Computed values

Formula & Space group & System & Method & Result \\
\hline
monoclinic HfO2 & - & substitutional Mg on the Hf site paired with an interstitial Cu atom & DFT-HSE06 & transition level above valence band (-1/-3) 5.33 eV; transition level below conduction band (-1/-3) 0.35 eV \\
monoclinic La2Ti2SiO9 & C2/m, no. 12 & substitutional N on the O site, lattice site 4i, frac. coords [0.47, 0, 0.81] & DD-RSH-CAM & transition level above valence band (+3/+2) 2.09 eV; transition level below conduction band (+3/+2) 3.45 eV \\